At the MACE-MPA-0 (machine-learned potential) level, PtGaSi (P4/nmm) shows a bulk modulus K of 112 GPa.

According to PET-OMAD-S (machine-learned potential), Ti5Se3S (Cm) has a bulk modulus K of 89 GPa.

At the PET-MAD-S 1.6 (machine-learned potential) level, YSi (P21/m) shows a bulk modulus K of 74 GPa.

At the MACE-MPA-0 (machine-learned potential) level, Ga8PAs6Sb (Cm) shows a bulk modulus K of 62 GPa.